formula  case  method  remark  result
phosphosilicate glass with one P to eight Si (modelled as Si32P4O74)  reaction P=O + H2 → P(H)-OH of one molecule with one P=O bond, at one 1.45 Å bond picked as typical, with the attacked P bonded to O at 1.45, O at 1.57, O at 1.58 and O at 1.58 Å, and the double bond's O to 1 P, in the product  r2SCAN+rVV10  the glass is a bond-switching model  Bader charge of the attacked P 3.56 e; Bader charge of the double bond's O -1.39 e; Bader charge of the molecule's attacking H -0.54 e; Bader charge of the transferred H 0.65 e
Si<sub>28</sub>B<sub>6</sub>P<sub>4</sub>O<sub>75</sub> glass (a borophosphosilicate with Si, B and P in the atomic proportions 14:3:2)  reaction P-O + HBr → P-Br + H-O of one molecule with one P-O bond, at one 1.56 Å bond picked for a low transition state, with the attacked P bonded to 4 O, and the leaving O to 1 B and 1 P at an angle of 110° to the bond, in the product  r2SCAN+rVV10  the glass is a bond-switching model; other bonds change too  Bader charge of the attacked P 3.32 e; Bader charge of the leaving O -1.43 e; Bader charge of the molecule's Br -0.30 e; Bader charge of the transferred H 0.61 e